First-principles data

With r2SCAN, we obtain for C4 Ge7 Sn1 [Cm, no. 8] (remark: doubtful: it includes the strain energy of another functional's geometry) an energy of formation of 0.5 eV/atom. Calculations on Si4 Ti1 W1 Zr2 [Pm, no. 6] with r2SCAN yield a calculated band gap of 0.0 eV.